According to HSE, an ultrathin sheet of BiSbSeTe2 has an electron affinity of 4.28 eV.
According to MACE-MPA-0+D3(BJ) (machine-learned potential), a sheet of orthorhombic Sb2Se3 (Pnma) (2 layers) has a cleavage energy E_cl of 0.50 J/m².
According to LDA, an orthorhombic GeSiO4(010) slab (Cmmm, orthorhombic) (slab thickness = 12.4 Å) has an ionization energy of 8.13 eV.
At the SevenNet-0 (machine-learned potential) level, a neutral Sb vacancy (site 2 of 2) in hexagonal GeSb4Te7 (P-3m1) (36-atom cell, from the pure elements) (remark: doubtful: it includes the strain energy of another functional's geometry) shows a formation energy E_f of 0.78 eV.
At the PET-OMAD-S (machine-learned potential) level, Va_{C} (q = 0) in hexagonal Nb3CN2 (P-6m2, hexagonal) (24 atoms per supercell, pure elements as reference) shows a formation energy E_f of 1.77 eV.
According to WC, HfTi2NbN4 (C2/m) has a density of electronic states g(E) within roughly 0.4 eV on either side of the Fermi level of 0.394 states/eV per atom.
At the GGA-PBEsol level, Ti4FeCo5Ga2 (Amm2) (remark: doubtful: it includes the strain energy of another functional's geometry) shows a ΔE_f of -0.40 eV atom⁻¹.
According to LDA, Va_{Ta} (q = 0) in monoclinic Ta2NbAl9 (C2/m, monoclinic) (periodic cell with 36 atoms) has a density of electronic states g(E) within roughly 0.4 eV on either side of the Fermi level of 0.197 states/eV per atom.
At the PBE+D3 level, a neutral Cl vacancy in Mg2PCl (P3m1) (36-atom cell) (remark: doubtful: a missing or small moment may come from starting with too little spin, or none) shows a cell spin magnetic moment of 0.000 μ_B and a largest single-site spin moment (m_max) of 0.000 μ_B.
At the GGA-PBEsol level, orthorhombic CdZn3O4 (Amm2, orthorhombic) shows a ΔE_f of -1.32 eV atom⁻¹.
At the GGA-PBEsol level, Li4Cu3AgS4 (I-42m) shows a V/N of 14.7 Å^3/atom.
At the WC level, Va_{Si} (q = 0) (next to 2 Co, 2 Ni and 6 Si) in orthorhombic CoNi3Si8 (Cmmm, orthorhombic) (periodic cell with 24 atoms) shows a density of electronic states g(E) within roughly 0.4 eV on either side of the Fermi level of 0.265 states/eV per atom.
At the PBE+D3 level, a trigonal SrZn2N2(11-20) slab (P-3m1, trigonal) (slab thickness = 5.4 Å) shows an ionization energy of 3.33 eV.
According to GGA-PBE, InGaPAs (R3m) (remark: doubtful: it includes the strain energy of another functional's geometry) has a ΔE_f of -0.25 eV atom⁻¹.
At the GGA-PBEsol level, a (100) film of NbWSi4 (about 8 Å thick ({001} on the underlying tetragonal axes), with Ge for the outermost Si) shows a mean nearest-neighbour distance of 2.609 Å, a geometric thickness (center to center of the outermost atoms) of 6.744 Å and a substituent–host nearest-neighbor distance in the film of 2.641 Å.
According to GGA-PBEsol, hexagonal MnB2 (P6/mmm, hexagonal) has a density of electronic states g(E) within roughly 0.4 eV on either side of the Fermi level of 0.268 states/eV per atom and a largest single-site spin moment (m_max) of 2.179 μ_B. Experimentally, it has an ordered moment of 2.6 μB (for Mn, 77 K).
At the LDA level, Va_{Mg} (q = 0) (site 2 of 2) in orthorhombic Mg3Hf3Tl2 (Amm2, orthorhombic) (periodic cell with 32 atoms) shows a density of electronic states g(E) within roughly 0.4 eV on either side of the Fermi level of 0.662 states/eV per atom.
According to r²SCAN, monoclinic Co4HfZrSi4 (C2/m, monoclinic) has an a of 10.27 Å, a length of lattice vector b of 3.708 Å, a c lattice constant of 7.417 Å, a mass per unit volume of 7.788 g/cm^3, a mean nearest-neighbour distance of 2.348 Å and a conventional-cell β of 111.2 °.
At the GGA-PBEsol level, an orthorhombic CsHClF(010) slab (Ima2, orthorhombic) (slab thickness = 10.3 Å) shows an ionization energy of 6.63 eV.
At the GGA-PBEsol level, Mg_{Si} (q = 0) in cubic Mg2Si (periodic cell with 24 atoms) (remark: doubtful) shows a cell spin magnetic moment of 0.144 μ_B and a largest single-site spin moment (m_max) of 0.006 μ_B.
According to GGA-PBEsol, a MnP-type NiSi(001) slab (slab thickness = 14.0 Å) (remark: doubtful: it includes the strain energy of another functional's geometry) has a surface energy of 2.10 J/m².
At the GGA-PBEsol level, a neutral Zr-on-Mo antisite in ZrMoN2 (P-6m2) (36-atom cell, from the pure elements) shows a formation energy E_f of -2.70 eV.
According to GGA-PBEsol, monoclinic Ta3W3C5 (Cm, monoclinic) has a density of electronic states g(E) within roughly 0.4 eV on either side of the Fermi level of 0.392 states/eV per atom.
According to r2SCAN+D3(BJ)-ATM, Cu_{i} (q = 0) in monoclinic Ag10SbPS8 (Cm, monoclinic) (periodic cell with 40 atoms) has a cell spin magnetic moment of 1 μ_B and a largest single-site spin moment (m_max) of 0.127 μ_B.
At the PBE+D3(BJ) level, tetragonal Ce2O2Te (I4/mmm, tetragonal) shows a magnetization M of 0.40 Bohr magnetons per atom.
At the GGA-PBEsol level, trigonal Sn2Si6C7Ge (P3m1, trigonal) shows an a of 3.260 Å and a c lattice constant of 22.15 Å.
At the r²SCAN level, Va_{Zn} (q = 0) (site 3 of 4) in monoclinic MgZn4O5 (Cm, monoclinic) (periodic cell with 30 atoms) shows a cell spin magnetic moment of 2 μ_B and a largest single-site spin moment (m_max) of 0.269 μ_B.
At the LDA level, Bi substituting for Fe in a sheet of FeS (25% Bi) (remark: doubtful) shows a work function φ of 4.72 eV.
According to PBE+D3(BJ), a cubic InN(110) slab (slab thickness = 5.3 Å) has an ionization energy of 5.15 eV.
At the MACE-MPA-0 (machine-learned potential) level, PdNi3 (Pmmm) shows a V/N of 12.1 Å^3/atom.
At the PET-OMat-S+D3(BJ) (machine-learned potential) level, Bi substituting for Mo in 2H-MoSe2 (P63/mmc) (under +3% of biaxial strain in the (0001) plane, 1 in 8) shows a ΔE_sub of 4.23 eV.
According to PBE+D3(BJ), monoclinic InSbSeTe2 (Cm, monoclinic) (remark: doubtful) has a calculated E_gap (HOMO-LUMO) of 0.142 eV.